[r2SCAN + spin-orbit coupling] LaYCrN4 (P21/m), electrons: peak τ-scaled power factor σS²/τ at room temperature = 9.0 ×10¹⁰ W/(m K² s), peak τ-scaled power factor σS²/τ at 600 K = 20 ×10¹⁰ W/(m K² s), peak τ-scaled power factor σS²/τ at 900 K = 28 ×10¹⁰ W/(m K² s)
[HSE06 + spin-orbit coupling] BiYCa₂O₆ (No. 146), conduction electrons: thermopower at 600 K for a doping level of 1e+18 cm⁻³ = -582 uV/K, thermopower at 600 K for a doping level of 1e+19 cm⁻³ = -387 uV/K, thermopower at 600 K for a doping level of 1e+20 cm⁻³ = -218 uV/K, thermopower at 600 K for a doping level of 1e+21 cm⁻³ = -112 uV/K
[r2SCAN + spin-orbit coupling] HoNaSe₂ (No. 166), conduction electrons: thermopower at 900 K for a doping level of 1e+18 cm⁻³ = -674 uV/K, thermopower at 900 K for a doping level of 1e+19 cm⁻³ = -476 uV/K, thermopower at 900 K for a doping level of 1e+20 cm⁻³ = -282 uV/K, thermopower at 900 K for a doping level of 1e+21 cm⁻³ = -116 uV/K
[r²SCAN] WLu₆O₁₂ (No. 148): temperature coefficient of the conduction band edge at room temperature (fixed lattice) = -0.57 meV/K, zero-point shift ΔE_CBM excluding lattice expansion = -524 meV, CB edge energy shift ΔEc at room temperature excluding lattice expansion = -630 meV